DFT results

r2SCAN+rVV10 run on anatase TiO2 with 1 B for Ti and 1 Ta for Ti in 16 formula units, lowest arrangement found, stress-free, space group P1 (remark: not checked against measurements) finished: average Ti bond length = 1.943 Å, minimum bond length around Ti = 1.799 Å, effective coordination number of Ti = 5.9, largest deviation of Ti from its ideal lattice site = 0.16 Å, average Ta bond length = 1.956 Å, minimum bond length around Ta = 1.858 Å
r2SCAN+rVV10 run on TiO2:La,P (rutile, 1 La_Ti + 1 P_Ti in 16 f.u.), lowest arrangement found, stress-free, space group P1 (remark: not checked against measurements; the rutile cell is partly reconstructed; the rutile cell can't hold a distortion that may lower it) finished: average Ti bond length = 1.933 Å, minimum bond length around Ti = 1.733 Å, effective coordination number of Ti = 5.3, largest deviation of Ti from its ideal lattice site = 0.26 Å, average P bond length = 1.542 Å, minimum bond length around P = 1.535 Å